Crystal & Symmetry & System & Method & Remark & Result & experimental value \\
\hline
PdNiCu$_2$(10-10) slab & R-3m & 6.0-Å-thick slab & DFT (r2SCAN) & - & density of states within about 0.2 eV of the Fermi level 0.745 states/eV per atom; spin polarisation near the Fermi level -41.06 %; largest spin moment on one atom 0.869 μB & - \\
stannite-type Cu$_2$ZnGeTe$_4$ & - & Nb-for-Ge substitution, 1-in-5 replacement & hybrid DFT (HSE06) & - & net spin moment of the cell 1 μB; largest spin moment on one atom 0.819 μB & - \\
beta-PbO2 & P42/mnm & Pt substituting for Pb, 1 in 8 & hybrid DFT (HSE06) & - & calculated gap between filled and empty levels 0.000 eV & - \\
Fr$_2$GeAs$_2$ & C2/c & neutral Li at an interstitial site, relative to the pure elements, supercell of 30 atoms & DFT-PBEsol & - & defect formation energy 0.24 eV & - \\
ordered GaTe$_{0.25}$Se$_{0.75}$ & Pmn2$_1$ & Al-for-Ga substitution (site 3 of 4), 1-in-16 replacement & r2SCAN+rVV10 & doubtful: it includes the strain energy of another functional's geometry & substitution energy -0.36 eV & - \\
calcium silicon nitride & Pna2$_1$ & S-for-N substitution (site 2 of 2), 1-in-16 replacement & TASK & - & calculated widest gap near the Fermi level 4.066 eV; calculated gap between filled and empty levels 0.000 eV & undoped CaSiN2 (orthorhombic, Pbca): optical gap 4.16 eV (approximate value, diffuse reflection spectrum) \\
Sr2IrGa2 & C2/m & - & DFT-PBEsol & - & lattice constant a 11.52 Å; lattice constant b 4.344 Å; lattice constant c 11.13 Å; density 6.781 g/cm³; mean distance to the nearest neighbour 2.788 Å; β of the conventional cell 116.9 ° & - \\
PtAuCuIn & I-4m2 & (100) surface, 9.9 Å film & hybrid DFT (HSE06) & doubtful & density of states within about 0.2 eV of the Fermi level 0.304 states/eV per atom & - \\
ordered HfSSe$_{0.6}$Te$_{0.4}$ & Cm & freestanding sheet, 1-layer slab & HSE06+D3 & - & mean distance to the nearest neighbour 2.600 Å; height between the outermost atoms 3.425 Å; lattice constant a 3.730 Å; lattice constant b 32.19 Å & - \\
Hf$_2$RhAu$_3$(110) slab & P4mm & 7.4-Å-thick slab & r2SCAN+SOC & - & density of states within about 0.2 eV of the Fermi level 0.558 states/eV per atom & - \\
Ca2PdCuP2 & P-6m2 & Zr substituting for Ca, 1 in 18 & mBEEF & doubtful: it includes the strain energy of another functional's geometry & substitution energy 0.25 eV & - \\
NbRh & P2/m & (001) surface, 11.3 Å film & hybrid DFT (HSE06) & - & work function 4.30 eV & - \\
ZrTa$_2$NbN$_4$ & P-6m2 & neutral missing N atom (next to 3 Nb and 3 Ta), relative to the pure elements, supercell of 32 atoms & DFT (r2SCAN) & - & defect formation energy 3.31 eV & - \\
CaNiN & P42/mmc & - & rev-vdW-DF2 & - & density of states within about 0.4 eV of the Fermi level 0.476 states/eV per atom & - \\
Mg$_2$RuIn & P6$_3$/mmc & Pb-for-In substitution, 1-in-8 replacement & MS-B86bl & - & density of states within about 0.4 eV of the Fermi level 0.549 states/eV per atom & - \\
BaZnOS & P3m1 & - & HSE12 & - & calculated smallest direct gap 3.914 eV & - \\
InGaP2 & Cmmm & - & hybrid DFT (HSE06) & - & elastic Debye temperature 323.5 K & - \\
Pd$_2$InS$_3$ & P-3m1 & C-for-S substitution, 1-in-18 replacement & DFT (r2SCAN) & - & lattice constant a 7.143 Å; lattice constant c 5.097 Å; mean distance from the doped site to its 4 nearest neighbours 2.131 Å; change in volume per atom -1.713 % & - \\
CoPt$_4$ & I4/m & - & DFT-PBEsol & - & lowest optical phonon at the zone centre (negative if imaginary) 106.2 cm⁻¹ & - \\
YCo$_2$AlC(100) slab & Cmcm & 3.8-Å-thick slab & DFT (LDA) & - & calculated band gap 0.00 eV & - \\
ordered W$_{0.5}$Mo$_{0.5}$S$_{0.5}$Se$_{1.5}$ & P2$_1$/m & freestanding sheet, 1-layer slab & HSE06+D3 & - & cleavage energy 0.36 J/m² & - \\
ordered Sc$_{0.25}$In$_{0.25}$Al$_{0.5}$N(11-20) slab & P3m1 & 5.0-Å-thick slab & HSEsol & - & ionization potential 5.26 eV & - \\
GaScInN3 & Cc & - & PET-OMat-S (machine-learned potential) & - & volume 14.1 Å³ per atom & - \\
barium trisulfide(100) slab & Aea2 & 6.8-Å-thick slab & DFT-PBEsol & - & surface energy 0.28 J/m² & - \\
Fe$_5$NiAl$_6$ & Cmmm & - & EAM (force field) & - & volume 13.4 Å³ per atom & - \\
ZnO & P3m1 & Ag substituting for Zn (site 6 of 6), 5.56% Ag & CAM-B3LYP & doubtful & calculated widest gap near the Fermi level 3.140 eV & undoped ZnO (adamantine, P63mc): band gap 3.3 eV (300 K) \\
Cs$_2$NiPo$_2$(100) slab & Immm & 7.9-Å-thick slab & DFT (r2SCAN) & - & surface energy 0.36 J/m² & - \\
La$_3$FeAl$_2$O$_9$ & P-3m1 & neutral missing La atom (site 1 of 2), periodic cell with 45 atoms & PBE0 & doubtful & calculated widest gap near the Fermi level 3.347 eV & - \\
Y2HfN3 & P-3m1 & neutral C interstitial, 24-atom cell, from the pure elements & DFT-PBEsol & - & defect formation energy 4.23 eV & - \\
CuInTe2 & I-42d & Hf substituting for In, 1 in 8 & DFT (r2SCAN) & - & substitution energy 0.47 eV & - \\
LiZrRhPb(110) slab & F-43m & 11.5-Å-thick slab & DFT (r2SCAN) & - & mean distance to the nearest neighbour 2.685 Å; distance between the film's outermost nuclei 12.05 Å; shortest distance between two atoms 2.591 Å & - \\
MgHgZnS3 & Imm2 & (010) surface, 6.0 Å film & DFT (r2SCAN) & - & ionization potential 5.82 eV & - \\